Cu2Zn3 (100) (Fdd2), t_film = 8.7 Å by HSEsol → work function 4.64 eV
CuRh3Ti2, film, in (10-10) orientation,, slab thickness ca. 7 Å, Miller indices {211} referred to the underlying cubic lattice by BEEF-vdW → work function 4.30 eV
Co4Ge4ScSn2 (001) (I-42m), t_film = 12.4 Å by PBEsol → work function 4.88 eV
InOSc (10-11) (R-3m), t_film = 11.8 Å by r2SCAN → work function 3.46 eV
CuPd8, film, in (110) orientation,, roughly 12 Å in thickness, a {100} face of the cubic parent, outermost palladium substituted with nickel by r2SCAN → work function 4.46 eV
Al, film, in (001) orientation,, approximately 12 Å thick, with Nb on the outermost Al sites by LDA → work function 5.21 eV
SSb2SeTe, substitutional Pb impurity at the Sb site (Pb_Sb) (site 4 of 6) in a sheet, 1 out of 18 by HSE06 (remark: doubtful: the cells may differ in a second way, such as a distortion that only some of them made, so their differences needn't come from the stated change) → work function 5.82 eV
AsIn2Sb (100) (P4/nmm), t_film = 11.3 Å by PBEsol → work function 4.27 eV
AlCoHfIr (110) (F-43m), t_film = 6.5 Å by HISS (remark: doubtful) → work function 4.27 eV
SiTaW (010) (Ima2), t_film = 9.0 Å by r2SCAN → work function 3.96 eV
NbS8Sn3 (P2/m), freestanding sheet, 1-layer by LDA → work function 5.93 eV
AuBi2Ca (101) (P4/nmm), t_film = 12.6 Å by LDA → work function 4.25 eV
Ta2C (P-31m), (10-10) surface, 10.9 Å film by HSE06 → work function 3.65 eV
PdScSi (11-20) (P-6m2), t_film = 4.2 Å by r2SCAN → work function 4.07 eV
AsHf2P (11-20) (P63/mmc), t_film = 9.2 Å by WC → work function 3.99 eV
L12 GeNi3 (311) (Pm-3m), t_film = 5.3 Å by r2SCAN → work function 4.60 eV
AuCu2S4Si (100) (I-42m), t_film = 10.7 Å by r2SCAN+SOC → work function 6.23 eV
BaZn, film, in (110) orientation,, approximately 11 Å thick, with La on the outermost Ba sites by optB88-vdW → work function 2.72 eV
Pt2Pd (I4/mmm), (110) surface, 3.9 Å film by PBEsol → work function 5.65 eV
Ge2Ta3 (100) (P4/mbm), t_film = 3.4 Å by HSE03 → work function 4.36 eV
MoO6Ta2 (001) (P42/mnm), t_film = 8.5 Å by PBEsol → work function 3.92 eV
N6RuTi3Zr2 (010) (C2/m), t_film = 13.8 Å by vdW-DF-C09 → work function 2.89 eV
RuZr5 (110) (P4/mmm), t_film = 9.2 Å by r2SCAN+D3(BJ) → work function 3.91 eV
Pd2Te2SeS, Br substituting for Se in a sheet, 1 in 4 by r2SCAN (remark: doubtful) → work function 6.13 eV
InPd3 (0001) (P63/mmc), t_film = 6.8 Å by rev-vdW-DF2 → work function 5.07 eV
BaCoO3 (100) (Cmcm), t_film = 5.7 Å by PBEsol (remark: doubtful) → work function 3.47 eV
Cu4Si2Y3 (001) (C2/m), t_film = 7.7 Å by MS1 → work function 3.50 eV
MnRu2As (Fm-3m), (110) surface, 8.4 Å film by HSE06 → work function 4.48 eV
Ag2Ca2Ge2La, film, in (11-20) orientation,, about 11 Å thick, orientation given in the ordered crystal's axes, with copper in place of the outermost silver by vdW-DF-cx → work function 2.75 eV
HfTiN2 (R-3m), (11-20) surface, 6.2 Å film by r2SCAN+SOC → work function 3.18 eV
CuSb2U (100) (P4/nmm), t_film = 4.3 Å by PBEsol → work function 4.51 eV
SrCo2GeP (I4mm), (100) surface, 5.7 Å film by r2SCAN → work function 3.63 eV